Calculated properties

compound; symmetry; case; theory; remark; result; experiment
Hg2Mg4SeTe5; #156; -; MACE-MPA-0 (machine-learned potential); -; "elastic constant C44 11.49 GPa; Poisson's ratio (Hill average) 0.330; longitudinal speed of sound in a polycrystal 3.247 km/s; transverse speed of sound in a polycrystal 1.636 km/s; elastic Debye temperature 167.7 K"; -
ZrVAl2; #139; -; PET-MAD-S 1.6 (machine-learned potential); -; "elastic constant C44 80.75 GPa; Poisson's ratio (Hill average) 0.370"; -
WRh; #123; -; PET-OMAD-S (machine-learned potential); -; "elastic constant C44 170.4 GPa; Poisson's ratio (Hill average) 0.280; longitudinal speed of sound in a polycrystal 5.291 km/s; transverse speed of sound in a polycrystal 2.923 km/s; elastic Debye temperature 398.2 K"; -
Zr2SnS5Se; #156; -; SevenNet-0+D3(BJ) (machine-learned potential); -; "elastic constant C44 13.14 GPa; Poisson's ratio (Hill average) 0.279"; -
ZrCuGa; #187; -; SevenNet-0 (machine-learned potential); doubtful: it relaxed to a cell whose proportions differ from the given one's by over 8%; "elastic constant C44 44.10 GPa; Poisson's ratio (Hill average) 0.366; longitudinal speed of sound in a polycrystal 4.794 km/s; transverse speed of sound in a polycrystal 2.205 km/s; elastic Debye temperature 289.5 K"; -
Ti3In2; #166; -; PET-OMat-S (machine-learned potential); -; "elastic constant C44 49.48 GPa; Poisson's ratio (Hill average) 0.338; longitudinal speed of sound in a polycrystal 4.669 km/s; transverse speed of sound in a polycrystal 2.310 km/s; elastic Debye temperature 288.7 K"; -
Ta3Ru; #225; -; DFT-PBEsol; -; "elastic constant C44 82.87 GPa; Poisson's ratio (Hill average) 0.330; longitudinal speed of sound in a polycrystal 4.755 km/s; transverse speed of sound in a polycrystal 2.393 km/s; elastic Debye temperature 314.8 K"; -
RuNi8; #139; -; MACE-MPA-0 (machine-learned potential); -; "elastic constant C44 133.8 GPa; Poisson's ratio (Hill average) 0.303; longitudinal speed of sound in a polycrystal 6.099 km/s; transverse speed of sound in a polycrystal 3.245 km/s; elastic Debye temperature 480.7 K"; -
KBaSeI; #123; -; PET-OMAD-S (machine-learned potential); -; "elastic constant C44 5.59 GPa; Poisson's ratio (Hill average) 0.268; longitudinal speed of sound in a polycrystal 3.045 km/s; transverse speed of sound in a polycrystal 1.714 km/s; elastic Debye temperature 168.8 K"; -
LaY4Cd; #123; -; SevenNet-0 (machine-learned potential); -; "elastic constant C44 4.20 GPa; Poisson's ratio (Hill average) 0.437; longitudinal speed of sound in a polycrystal 2.949 km/s; transverse speed of sound in a polycrystal 0.984 km/s; elastic Debye temperature 105.5 K"; -
rhombohedral barium titanate; -; 15 GPa; DFT-PBEsol; -; "elastic constant C44 143.3 GPa; Poisson's ratio (Hill average) 0.255; longitudinal speed of sound in a polycrystal 8.097 km/s; transverse speed of sound in a polycrystal 4.643 km/s; elastic Debye temperature 676.9 K"; BaTiO3 (P4mm) at ambient pressure: Poisson's ratio = 0.31 (ceramic, density 5.5 g/cm3), longitudinal speed of sound = 5.5 km/s (sample density 5.6 g/cm3), transverse speed of sound = 3160 m/s (298 K, poled ceramic, constant D)
CoAl4; #139; -; PET-OMAD-S (machine-learned potential); -; "elastic constant C44 35.39 GPa; Poisson's ratio (Hill average) 0.289; longitudinal speed of sound in a polycrystal 6.500 km/s; transverse speed of sound in a polycrystal 3.538 km/s; elastic Debye temperature 485.7 K"; -